Calculated properties

compound	symmetry	theory	calculated minimum direct band gap with spin-orbit coupling [eV]
RbTl2ZnCl5	I4/mcm	r2SCAN+rVV10	3.33
PbCdOF2	Cmcm	r2SCAN+rVV10	2.27
YAgTeS	R-3m	r2SCAN+rVV10	2.06
AuGeP	R3m	r²SCAN	1.30
K3NbTe4	I-43m	r2SCAN+rVV10	1.02
AcZnSbO5	C2/c	r²SCAN	2.93
ordered SI0.5Cl0.5	P-1	r2SCAN+rVV10	1.47
NaCaBiBr6	P-31c	r2SCAN+rVV10	2.94
CsICl6	C2/c	r2SCAN+rVV10	2.32
C20H22AuF6N2O6Sb	P-1	r2SCAN+rVV10	3.07
K2Li2HfSe4	C2/m	r²SCAN	1.34
C26H24Cl6N2O2Pt	P-1	r2SCAN+rVV10	2.19
RbI2Br	Cm	r2SCAN+rVV10	1.94
KHgTlSe	F-43m	r2SCAN+rVV10	1.03
Sn6NbOF15	Cc	r²SCAN	3.12
Ca2YSbO6	Pc	r²SCAN	4.96
Te2I (ditellurium iodide)	Pnma	r2SCAN+rVV10	0.35
Ca5SnTe6	C2/m	r2SCAN+rVV10	2.23
K2AgBiF6	P21/c	r²SCAN	3.34
Cs3RbAu4	Pmmm	r²SCAN	1.09
Cs6SI4	R-3c	r2SCAN+rVV10	2.39
Na4HgAs2	R-3m	r2SCAN+rVV10	1.02
PtC6N4H12Cl2	P-1	r2SCAN+rVV10	3.06
C10H22Cl4N2Pt	P21/c	r2SCAN+rVV10	2.45
Cs2RbAu3Bi2	R-3m	r2SCAN+rVV10	1.58
C19H14Au2Cl2NP	P-1	r2SCAN+rVV10	3.09
K2UAs2O9	Pmmn	r²SCAN	2.56
BaHfCl6	C2/c	r2SCAN+rVV10	4.30
RbNaCa2I6	R3	r2SCAN+rVV10	4.28
C4H10SeSn	P21/c	r2SCAN+rVV10	3.29
Cs2LiTaSe4	Fddd	r2SCAN+rVV10	2.49
MgHgZn2Se4	I-42m	r2SCAN+rVV10	1.34